Simulation summary

Compound  Case  Method  Remark  ¹⁷O C_Q [MHz]  η_Q
amorphous InGaZnO4 generated with a cooling rate of 3 K/ps  O atom (bonded to 1 In, 1 Ga and 2 Zn; 3.55 Å from the defect) at interstitial H (charge +1; as a hydroxyl; nearest metals Zn at 2.6 Å, Ga at 2.6 Å, Zn at 2.7 Å, In at 2.8 Å and In at 3.2 Å)  r²SCAN  such values missed their lab check; a learned potential made the glass; includes a lasting rearrangement of the glass  3.42  0.71